Calculated properties

According to r2SCAN, CsHf12N15 (space group P-31m) has a density of 9.80 g/cm³, an energy above competing phases of 50 meV/atom, a cohesive energy of 7.09 eV/atom and a states at Fermi level of 0.14 per eV per atom.